Simulation summary

According to DFT-HSE06, copper replacing gallium in InGaZnO4 glass (remark: this method failed its lab check; a learned potential made the glass) has a site-to-site standard deviation of the ε(0/-1) transition level relative to the valence band maximum of 0.13 eV.
At the DFT-HSE06 level, selenium replacing aluminum in AlN glass (remark: this method failed its lab check in oxides; a learned potential made the glass) shows a site-to-site standard deviation of the ε(+3/+2) transition level relative to the valence band maximum of 0.37 eV, a site-to-site standard deviation of the ε(+2/+1) transition level relative to the valence band maximum of 0.50 eV, a site-to-site standard deviation of the ε(+1/0) transition level relative to the valence band maximum of 0.41 eV and a site-to-site standard deviation of the ε(+2/0) transition level relative to the valence band maximum of 0.19 eV.
According to DFT-HSE06, lanthanum replacing zirconium in ZrO2 glass (remark: this method failed its lab check; a learned potential made the glass) has a site-to-site standard deviation of the ε(0/-1) transition level relative to the valence band maximum of 0.24 eV.
According to DFT-HSE06, the chlorine interstitial in La2Hf2O7 glass (remark: this method failed its lab check; a learned potential made the glass) has a site-to-site standard deviation of the ε(0/-1) transition level relative to the valence band maximum of 0.31 eV.